Simulation summary

Within rev-vdW-DF2, Pt7Sb (Fm-3m) is found to have a net magnetization of 0.00 μ_B/atom. Within r2SCAN+rVV10, Sc2GeTe4 (P2/m) is found to have a net magnetization of 0.00 μ_B/atom. Within r2SCAN, NaCaBe2(BO3)2F (Cc) is found to have a net magnetization of 0.00 μ_B/atom. K2CdO2 (Pbcn) was studied in r2SCAN, where its net magnetization equals 0.00 μ_B/atom.